Simulation summary

RPBE//rev-vdW-DF2 run on an adlayer of NO on Si-terminated HfSi(210) (axes b < c < a), 1.07 nm² cell (remark: not checked against measurements; at best metastable in rev-vdW-DF2) finished: mean energy of adsorption per adsorbed species at 7.5 nm⁻² (more negative = stronger binding, zero = unbound) = -1.75 eV